Computed values

reaction CF3CH=CHCF3(g) + e⁻ → CF3CHCCF3⁻(g) + H(g), parent molecule: (E)-1,1,1,4,4,4-hexafluoro-2-butene by B2GP-PLYP-D3(BJ)//ωB97X-D3(BJ) (remark: not checked against measurements) → 0 K thermochemical limit for the reaction 2.12 eV
gas-phase ion-pair formation e⁻ + Ge(OH)(dmamp) → Ge(OH)⁻ + dmamp⁺ (rearranged) + e⁻, dmamp: 1-dimethylamino-2-methyl-2-propoxo by r²SCAN-D4//ωB97X-D3(BJ) (remark: not checked against measurements) → 0 K thermochemical limit for the reaction 8.46 eV